Simulation summary

Q: What does r²SCAN, of the electrons alone, at long wavelengths give for rhombohedral Ca<sub>2</sub>DyTaO<sub>6</sub> (calcium dysprosium tantalum oxide) in R3, No. 146?
A: The birefringence δ is 0.088 and the RI is 1.944.

Task: estimate the r²SCAN+rVV10 result for Cs2MgH4 in I4/mmm.
Answer: crystal density 3.69 g/cm³, decomposition energy ΔE<sub>d</sub> (compound minus competing phases) -1 meV per atom and cohesive energy per atom 2.18 eV per atom

Task: estimate the r²SCAN result for a (116)-oriented surface of tetragonal intermetallic Pt<sub>5</sub>Cu in I4/mmm, No. 139.
Answer: work function φ 5.5 eV

Q: What does r²SCAN give for trigonal Zr<sub>35</sub>TaReAl<sub>17</sub>C<sub>18</sub> in P3m1, No. 156 (remark: the magnetic order is undecided)?
A: The maximum local moment m<sub>max</sub> is 0.16 Bohr magnetons and the absolute DOS spin polarization at E<sub>F</sub> is 1 %.

Q: What does r²SCAN+U give for Sr2TaVO6 in I4/mmm?
A: The crystal density is 6.68 g/cm³.

Q: What does r²SCAN give for orthorhombic Cs<sub>3</sub>ErAs<sub>2</sub> (cesium erbium arsenide) in Ibam, No. 72?
A: The G is 7 GPa and the Young's modulus is 19 GPa.

Q: What does r²SCAN give for monoclinic NaCaSiTe<sub>3</sub> in C2/m, No. 12?
A: The G is 13 GPa and the Young's modulus is 33 GPa.

Task: estimate the learned potential, on a structure that it relaxed and DFT didn't result for a (001)-oriented surface of orthorhombic Ni<sub>3</sub>Se<sub>4</sub>S<sub>2</sub> in Pnnm, No. 58 (slab: large).
Answer: ML-potential ΔE<sub>ads</sub>(OH) on the ML-relaxed, not DFT-relaxed, structure 0.94 eV

Q: What does HSE06 with spin-orbit coupling give for tetragonal Zn<sub>2</sub>GeSiAs<sub>4</sub> in I-4, No. 82?
A: The calculated energy gap is 1.4 eV.

Q: What does HSE06 give for Ga2SiO5 in Pnnm?
A: The average volume per atom is 12 A^3/atom.

Task: estimate the r²SCAN+rVV10 result for monoclinic ordered InTe<sub>0.75</sub>Se<sub>0.25</sub> in P2/c, No. 13.
Answer: minimum anti-site pair energy 1.07 eV

Task: estimate the r²SCAN+rVV10 result for Rh4Ge3Bi in R3.
Answer: formation energy -0.3 eV per atom